Computed values

Crystal; Case; Method; Remark; Defect level (0/-1) above E_V of a-InGaZnO4 [eV]
copper substituting for gallium near the interface of amorphous Al2O3 on amorphous InGaZnO4; 0.5 Å from interface 2 in a-InGaZnO4, coordinated by 5 O; r2SCAN; "one site in one model; the glass itself may hold the carrier"; 1.03